Task: estimate the r2SCAN result for Rh4Ga3Ge (P4/mmm).
Answer: plasma frequency 5.12 eV, rms Fermi velocity 6.29 ×10⁵ m/s, resistivity times mean free path 12.9 ×10⁻¹⁶ Ω m², lowest plasma frequency 4.39 eV, highest plasma frequency 6.33 eV and resistivity times mean free path along best axis 8.30 ×10⁻¹⁶ Ω m²

Task: estimate the r2SCAN result for monoclinic As3 C3 Cr4 Ti2 (C2/c).
Answer: plasma frequency 1.72 eV, rms Fermi velocity 2.11 ×10⁵ m/s, resistivity times mean free path 37.5 ×10⁻¹⁶ Ω m², lowest plasma frequency 1.29 eV, highest plasma frequency 2.35 eV and resistivity times mean free path along best axis 21.7 ×10⁻¹⁶ Ω m²

Q: What does r2SCAN give for MoFeRuZn (F-43m)?
A: The plasma frequency is 2.30 eV, the rms Fermi velocity is 1.91 ×10⁵ m/s and the resistivity times mean free path is 20.3 ×10⁻¹⁶ Ω m².

Q: What does r2SCAN give for tetragonal Au2 Mn1 Pt1 (I4/mmm)?
A: The plasma frequency is 4.70 eV, the rms Fermi velocity is 6.35 ×10⁵ m/s, the resistivity times mean free path is 15.1 ×10⁻¹⁶ Ω m², the lowest plasma frequency is 4.44 eV, the highest plasma frequency is 4.83 eV and the resistivity times mean free path along best axis is 14.8 ×10⁻¹⁶ Ω m².

Q: What does r2SCAN give for tetragonal Au1 Ba5 Pd2 (I4/mcm)?
A: The plasma frequency is 1.79 eV, the rms Fermi velocity is 2.74 ×10⁵ m/s, the resistivity times mean free path is 45.2 ×10⁻¹⁶ Ω m², the lowest plasma frequency is 1.56 eV, the highest plasma frequency is 2.17 eV and the resistivity times mean free path along best axis is 30.4 ×10⁻¹⁶ Ω m².

Q: What does r2SCAN give for tetragonal Bi1 Mn1 Pd14 (P4/mmm)?
A: The plasma frequency is 3.56 eV, the rms Fermi velocity is 2.66 ×10⁵ m/s, the resistivity times mean free path is 11.9 ×10⁻¹⁶ Ω m², the lowest plasma frequency is 3.29 eV, the highest plasma frequency is 3.69 eV and the resistivity times mean free path along best axis is 11.3 ×10⁻¹⁶ Ω m².

Task: estimate the r2SCAN result for orthorhombic Al4 Ga1 Mg1 (Cmmm).
Answer: plasma frequency 9.65 eV, rms Fermi velocity 13.1 ×10⁵ m/s, resistivity times mean free path 7.24 ×10⁻¹⁶ Ω m², lowest plasma frequency 9.05 eV, highest plasma frequency 10.07 eV and resistivity times mean free path along best axis 6.85 ×10⁻¹⁶ Ω m²

Q: What does r2SCAN give for La2MnGe3 (Pmm2)?
A: The plasma frequency is 2.80 eV, the rms Fermi velocity is 3.88 ×10⁵ m/s, the resistivity times mean free path is 27.1 ×10⁻¹⁶ Ω m², the lowest plasma frequency is 2.47 eV, the highest plasma frequency is 3.13 eV and the resistivity times mean free path along best axis is 23.8 ×10⁻¹⁶ Ω m².

Task: estimate the r2SCAN result for hexagonal Mg2 Ni3 Sc3 (P63/mcm).
Answer: plasma frequency 2.86 eV, rms Fermi velocity 2.58 ×10⁵ m/s, resistivity times mean free path 17.3 ×10⁻¹⁶ Ω m², lowest plasma frequency 2.74 eV, highest plasma frequency 2.92 eV and resistivity times mean free path along best axis 16.9 ×10⁻¹⁶ Ω m²

Task: estimate the r2SCAN result for η-carbide W4Fe2C.
Answer: plasma frequency 3.06 eV, rms Fermi velocity 2.89 ×10⁵ m/s, resistivity times mean free path 17.6 ×10⁻¹⁶ Ω m² and spin polarisation of current 40 %

Q: What does r2SCAN+U give for rhombohedral Ba4 Mn3 Nd1 O12 (R-3m)?
A: The plasma frequency is 0.70 eV, the rms Fermi velocity is 0.66 ×10⁵ m/s, the resistivity times mean free path is 74.2 ×10⁻¹⁶ Ω m², the lowest plasma frequency is 0.58 eV, the highest plasma frequency is 0.76 eV and the resistivity times mean free path along best axis is 68.0 ×10⁻¹⁶ Ω m².

Task: estimate the r2SCAN result for tetragonal Ga2 In9 Mg1 (P4/mmm).
Answer: plasma frequency 7.79 eV, rms Fermi velocity 11.9 ×10⁵ m/s, resistivity times mean free path 10.3 ×10⁻¹⁶ Ω m², lowest plasma frequency 6.97 eV, highest plasma frequency 8.17 eV and resistivity times mean free path along best axis 9.41 ×10⁻¹⁶ Ω m²

Task: estimate the r2SCAN result for cubic Ba1 O12 Pd3 Rh4 (Im-3).
Answer: plasma frequency 1.47 eV, rms Fermi velocity 1.38 ×10⁵ m/s, resistivity times mean free path 35.1 ×10⁻¹⁶ Ω m² and spin polarisation of current -41 %

Q: What does r2SCAN give for tetragonal Au1 Mg1 Pt1 Zn1 (I-4m2)?
A: The plasma frequency is 7.45 eV, the rms Fermi velocity is 9.01 ×10⁵ m/s, the resistivity times mean free path is 9.66 ×10⁻¹⁶ Ω m², the lowest plasma frequency is 6.79 eV, the highest plasma frequency is 8.61 eV and the resistivity times mean free path along best axis is 8.20 ×10⁻¹⁶ Ω m².

Task: estimate the r2SCAN result for Mn2Pd3Ag (P4/mmm).
Answer: plasma frequency 4.26 eV, rms Fermi velocity 6.58 ×10⁵ m/s, resistivity times mean free path 18.9 ×10⁻¹⁶ Ω m², lowest plasma frequency 3.06 eV, highest plasma frequency 4.75 eV and resistivity times mean free path along best axis 15.2 ×10⁻¹⁶ Ω m²

Q: What does r2SCAN give for orthorhombic C4 Nb1 Ti3 (Cmmm)?
A: The plasma frequency is 5.15 eV, the rms Fermi velocity is 6.71 ×10⁵ m/s, the resistivity times mean free path is 12.6 ×10⁻¹⁶ Ω m², the lowest plasma frequency is 5.11 eV, the highest plasma frequency is 5.19 eV and the resistivity times mean free path along best axis is 12.5 ×10⁻¹⁶ Ω m².

Task: estimate the r2SCAN result for orthorhombic Ir2 Pt1 Rh1 (Pmm2).
Answer: plasma frequency 7.73 eV, rms Fermi velocity 5.79 ×10⁵ m/s, resistivity times mean free path 5.15 ×10⁻¹⁶ Ω m², lowest plasma frequency 6.94 eV, highest plasma frequency 8.17 eV and resistivity times mean free path along best axis 4.67 ×10⁻¹⁶ Ω m²

Task: estimate the r2SCAN result for orthorhombic C1 Sb1 Sc4 Sn1 (Cmcm).
Answer: plasma frequency 2.16 eV, rms Fermi velocity 2.28 ×10⁵ m/s, resistivity times mean free path 26.3 ×10⁻¹⁶ Ω m², lowest plasma frequency 2.13 eV, highest plasma frequency 2.20 eV and resistivity times mean free path along best axis 25.3 ×10⁻¹⁶ Ω m²

Task: estimate the r2SCAN result for tetragonal Ga5 Sn1 Zn1 (P4/mmm).
Answer: plasma frequency 8.89 eV, rms Fermi velocity 13.0 ×10⁵ m/s, resistivity times mean free path 8.50 ×10⁻¹⁶ Ω m², lowest plasma frequency 8.66 eV, highest plasma frequency 9.00 eV and resistivity times mean free path along best axis 8.25 ×10⁻¹⁶ Ω m²

Task: estimate the r2SCAN result for orthorhombic Al1 B2 Cr1 Mn1 (Amm2).
Answer: plasma frequency 2.61 eV, rms Fermi velocity 2.49 ×10⁵ m/s, resistivity times mean free path 19.9 ×10⁻¹⁶ Ω m², lowest plasma frequency 1.10 eV, highest plasma frequency 4.09 eV and resistivity times mean free path along best axis 8.80 ×10⁻¹⁶ Ω m²

Task: estimate the r2SCAN result for orthorhombic Ba1 Sr2 (Immm).
Answer: plasma frequency 1.68 eV, rms Fermi velocity 2.38 ×10⁵ m/s, resistivity times mean free path 44.9 ×10⁻¹⁶ Ω m², lowest plasma frequency 1.46 eV, highest plasma frequency 1.94 eV and resistivity times mean free path along best axis 35.3 ×10⁻¹⁶ Ω m²

Q: What does r2SCAN give for Co4Ga3Ge (R3)?
A: The plasma frequency is 2.32 eV, the rms Fermi velocity is 1.73 ×10⁵ m/s, the resistivity times mean free path is 21.0 ×10⁻¹⁶ Ω m², the lowest plasma frequency is 2.31 eV, the highest plasma frequency is 2.33 eV and the resistivity times mean free path along best axis is 20.1 ×10⁻¹⁶ Ω m².

Q: What does r2SCAN+rVV10 give for La8GeSe3S4 (R-3m)?
A: The plasma frequency is 3.18 eV, the rms Fermi velocity is 4.91 ×10⁵ m/s, the resistivity times mean free path is 25.5 ×10⁻¹⁶ Ω m², the lowest plasma frequency is 2.98 eV, the highest plasma frequency is 3.27 eV and the resistivity times mean free path along best axis is 24.2 ×10⁻¹⁶ Ω m².

Task: estimate the r2SCAN result for cubic Mg1 Rh2 Sc1 (Fm-3m).
Answer: plasma frequency 6.00 eV, rms Fermi velocity 7.23 ×10⁵ m/s and resistivity times mean free path 10.1 ×10⁻¹⁶ Ω m²

Task: estimate the r2SCAN+rVV10 result for monoclinic Ce1 Li2 Te4 Th1 (P2/m).
Answer: plasma frequency 1.87 eV, rms Fermi velocity 2.73 ×10⁵ m/s, resistivity times mean free path 40.4 ×10⁻¹⁶ Ω m², lowest plasma frequency 1.39 eV, highest plasma frequency 2.21 eV and resistivity times mean free path along best axis 30.4 ×10⁻¹⁶ Ω m²

Q: What does r2SCAN give for tetragonal Fe1 Ga2 Rh5 (I4/mmm)?
A: The plasma frequency is 3.96 eV, the rms Fermi velocity is 3.48 ×10⁵ m/s, the resistivity times mean free path is 13.7 ×10⁻¹⁶ Ω m², the lowest plasma frequency is 3.91 eV, the highest plasma frequency is 4.05 eV and the resistivity times mean free path along best axis is 13.3 ×10⁻¹⁶ Ω m².

Q: What does r2SCAN give for tetragonal Ba1 Ca2 Mg1 Pd1 (P4/mmm)?
A: The plasma frequency is 3.08 eV, the rms Fermi velocity is 4.92 ×10⁵ m/s, the resistivity times mean free path is 26.8 ×10⁻¹⁶ Ω m², the lowest plasma frequency is 2.92 eV, the highest plasma frequency is 3.36 eV and the resistivity times mean free path along best axis is 22.4 ×10⁻¹⁶ Ω m².

Q: What does r2SCAN give for Ce2Mo2C3 (C2/m)?
A: The plasma frequency is 2.25 eV, the rms Fermi velocity is 2.17 ×10⁵ m/s, the resistivity times mean free path is 22.9 ×10⁻¹⁶ Ω m², the lowest plasma frequency is 1.80 eV, the highest plasma frequency is 2.85 eV and the resistivity times mean free path along best axis is 16.8 ×10⁻¹⁶ Ω m².

Q: What does r2SCAN give for rhombohedral Au4 Ir3 La8 Pt1 (R-3m)?
A: The plasma frequency is 3.37 eV, the rms Fermi velocity is 4.68 ×10⁵ m/s, the resistivity times mean free path is 22.4 ×10⁻¹⁶ Ω m², the lowest plasma frequency is 3.20 eV, the highest plasma frequency is 3.70 eV and the resistivity times mean free path along best axis is 19.4 ×10⁻¹⁶ Ω m².

Q: What does r2SCAN+rVV10 give for orthorhombic Dy1 Np1 Po4 (Imm2)?
A: The plasma frequency is 3.18 eV, the rms Fermi velocity is 5.65 ×10⁵ m/s, the resistivity times mean free path is 35.8 ×10⁻¹⁶ Ω m², the lowest plasma frequency is 1.22 eV, the highest plasma frequency is 5.01 eV and the resistivity times mean free path along best axis is 19.2 ×10⁻¹⁶ Ω m².

Task: estimate the r2SCAN result for W2Co3P (P63/mmc).
Answer: plasma frequency 3.14 eV, rms Fermi velocity 2.32 ×10⁵ m/s, resistivity times mean free path 12.7 ×10⁻¹⁶ Ω m², lowest plasma frequency 2.96 eV, highest plasma frequency 3.48 eV and resistivity times mean free path along best axis 10.6 ×10⁻¹⁶ Ω m²

Task: estimate the r2SCAN result for tetragonal Sc3 Zn5 (I4/mmm).
Answer: plasma frequency 3.15 eV, rms Fermi velocity 5.23 ×10⁵ m/s, resistivity times mean free path 27.5 ×10⁻¹⁶ Ω m², lowest plasma frequency 2.80 eV, highest plasma frequency 3.31 eV and resistivity times mean free path along best axis 25.1 ×10⁻¹⁶ Ω m²